{"formula": "α-cristobalite SiO2(101) with 4.9 single silanols per nm²", "case": "band of the Mo-Cl stretch of Cl bonded to Mo (mixed with the skeletal bend at Mo bonded to Cl and three O; one mode per cell) at the reacting site after the step O-SiMe3* + MoO2Cl2 → O-MoO2Cl* + SiMe3Cl (earlier: SiMe3(NMe2) binds at O-H and loses NMe2 as HNMe2), 1.6 nm² cell", "xc": "r²SCAN+rVV10", "remark": "such values missed their lab check in r2SCAN+rVV10; the product may have lower forms; less sure, as it couples to atoms that were held", "harmonic wavenumber [cm-1]": 426, "harmonic frequency ω of the deuterated analog (D for H) [cm-1]": 418}